crystal & case & theory & remark & result \\
\hline
gaseous SiCl2(NiPr2) & name: dichloro(diisopropylamido)silicon & G0W0@ωB97X-D3(BJ)//ωB97X-D3(BJ) & not checked against measurements & binding energy of occupied level 7, counted from the highest, with levels of like energy grouped 12.1 eV; binding energy of occupied level 8, counted from the highest, with levels of like energy grouped 12.4 eV; binding energy of occupied level 9, counted from the highest, with levels of like energy grouped 12.5 eV; binding energy of occupied level 10, counted from the highest, with levels of like energy grouped 12.6 eV; binding energy of occupied level 11, counted from the highest, with levels of like energy grouped 12.7 eV; binding energy of occupied level 12, counted from the highest, with levels of like energy grouped 13.0 eV \\
gaseous Ti(MeCp)H3 & name: trihydrido(methylcyclopentadienyl)titanium & G0W0@ωB97X-D3(BJ)//ωB97X-D3(BJ) & not checked against measurements & binding energy of occupied level 7, counted from the highest, with levels of like energy grouped 14.0 eV; binding energy of occupied level 8, counted from the highest, with levels of like energy grouped 14.3 eV; binding energy of occupied level 9, counted from the highest, with levels of like energy grouped 15.0 eV; binding energy of occupied level 10, counted from the highest, with levels of like energy grouped 15.1 eV; binding energy of occupied level 11, counted from the highest, with levels of like energy grouped 17.3 eV; binding energy of occupied level 12, counted from the highest, with levels of like energy grouped 18.2 eV \\
gaseous ZrF3Cl & name: chlorotrifluorozirconium & G0W0@ωB97X-D3(BJ)//ωB97X-D3(BJ) & not checked against measurements & binding energy of occupied level 7, counted from the highest, with levels of like energy grouped 35.7 eV; binding energy of occupied level 8, counted from the highest, with levels of like energy grouped 36.4 eV \\
gaseous Pt(CO)2(CNMe) & name: dicarbonyl(methyl isocyanide)platinum & G0W0@ωB97X-D3(BJ)//ωB97X-D3(BJ) & not checked against measurements & binding energy of occupied level 7, counted from the highest, with levels of like energy grouped 15.4 eV; binding energy of occupied level 8, counted from the highest, with levels of like energy grouped 15.4 eV; binding energy of occupied level 9, counted from the highest, with levels of like energy grouped 16.3 eV; binding energy of occupied level 10, counted from the highest, with levels of like energy grouped 16.9 eV; binding energy of occupied level 11, counted from the highest, with levels of like energy grouped 18.5 eV; binding energy of occupied level 12, counted from the highest, with levels of like energy grouped 18.8 eV \\
gaseous CFI2 & name: fluorodiiodomethyl radical & G0W0@ωB97X-D3(BJ)//ωB97X-D3(BJ) & not checked against measurements & binding energy of occupied level 7, counted from the highest, with levels of like energy grouped 12.0 eV; binding energy of occupied level 8, counted from the highest, with levels of like energy grouped 12.3 eV; binding energy of occupied level 9, counted from the highest, with levels of like energy grouped 12.6 eV; binding energy of occupied level 10, counted from the highest, with levels of like energy grouped 15.8 eV; binding energy of occupied level 11, counted from the highest, with levels of like energy grouped 16.5 eV; binding energy of occupied level 12, counted from the highest, with levels of like energy grouped 16.7 eV \\
gaseous FeI(CO)3 & name: tricarbonyliodoiron & G0W0@ωB97X-D3(BJ)//ωB97X-D3(BJ) & not checked against measurements; a ground state's spin is unsure & binding energy of occupied level 7, counted from the highest, with levels of like energy grouped 9.4 eV; binding energy of occupied level 8, counted from the highest, with levels of like energy grouped 9.6 eV; binding energy of occupied level 9, counted from the highest, with levels of like energy grouped 9.7 eV; binding energy of occupied level 10, counted from the highest, with levels of like energy grouped 9.8 eV; binding energy of occupied level 11, counted from the highest, with levels of like energy grouped 10.1 eV; binding energy of occupied level 12, counted from the highest, with levels of like energy grouped 10.2 eV \\
gaseous RuF(NH2) & name: amidofluororuthenium & G0W0@ωB97X-D3(BJ)//ωB97X-D3(BJ) & not checked against measurements & binding energy of occupied level 7, counted from the highest, with levels of like energy grouped 11.9 eV; binding energy of occupied level 8, counted from the highest, with levels of like energy grouped 12.1 eV; binding energy of occupied level 9, counted from the highest, with levels of like energy grouped 12.7 eV; binding energy of occupied level 10, counted from the highest, with levels of like energy grouped 13.0 eV; binding energy of occupied level 11, counted from the highest, with levels of like energy grouped 13.1 eV; binding energy of occupied level 12, counted from the highest, with levels of like energy grouped 14.1 eV \\
gaseous Ru(MeCp)H & name: hydrido(methylcyclopentadienyl)ruthenium & G0W0@ωB97X-D3(BJ)//ωB97X-D3(BJ) & not checked against measurements & binding energy of occupied level 7, counted from the highest, with levels of like energy grouped 12.8 eV; binding energy of occupied level 8, counted from the highest, with levels of like energy grouped 13.1 eV; binding energy of occupied level 9, counted from the highest, with levels of like energy grouped 13.9 eV; binding energy of occupied level 10, counted from the highest, with levels of like energy grouped 14.3 eV; binding energy of occupied level 11, counted from the highest, with levels of like energy grouped 14.8 eV; binding energy of occupied level 12, counted from the highest, with levels of like energy grouped 14.8 eV \\
gaseous NbI4 & name: niobium tetraiodide & G0W0@ωB97X-D3(BJ)//ωB97X-D3(BJ) & not checked against measurements & binding energy of occupied level 7, counted from the highest, with levels of like energy grouped 11.3 eV; binding energy of occupied level 8, counted from the highest, with levels of like energy grouped 11.5 eV; binding energy of occupied level 9, counted from the highest, with levels of like energy grouped 12.0 eV; binding energy of occupied level 10, counted from the highest, with levels of like energy grouped 20.9 eV; binding energy of occupied level 11, counted from the highest, with levels of like energy grouped 21.3 eV \\
gaseous CoBr(CO)2 & name: bromodicarbonylcobalt & G0W0@ωB97X-D3(BJ)//ωB97X-D3(BJ) & not checked against measurements & binding energy of occupied level 7, counted from the highest, with levels of like energy grouped 10.0 eV; binding energy of occupied level 8, counted from the highest, with levels of like energy grouped 10.9 eV; binding energy of occupied level 9, counted from the highest, with levels of like energy grouped 10.9 eV; binding energy of occupied level 10, counted from the highest, with levels of like energy grouped 11.0 eV; binding energy of occupied level 11, counted from the highest, with levels of like energy grouped 11.2 eV; binding energy of occupied level 12, counted from the highest, with levels of like energy grouped 11.8 eV \\
gaseous MnI & name: manganese monoiodide & G0W0@ωB97X-D3(BJ)//ωB97X-D3(BJ) & not checked against measurements & binding energy of occupied level 7, counted from the highest, with levels of like energy grouped 14.4 eV; binding energy of occupied level 8, counted from the highest, with levels of like energy grouped 20.2 eV \\
gaseous iBu & name: isobutyl radical & G0W0@ωB97X-D3(BJ)//ωB97X-D3(BJ) & not checked against measurements & binding energy of occupied level 7, counted from the highest, with levels of like energy grouped 15.2 eV; binding energy of occupied level 8, counted from the highest, with levels of like energy grouped 15.6 eV; binding energy of occupied level 9, counted from the highest, with levels of like energy grouped 15.9 eV; binding energy of occupied level 10, counted from the highest, with levels of like energy grouped 18.6 eV; binding energy of occupied level 11, counted from the highest, with levels of like energy grouped 18.9 eV; binding energy of occupied level 12, counted from the highest, with levels of like energy grouped 21.4 eV \\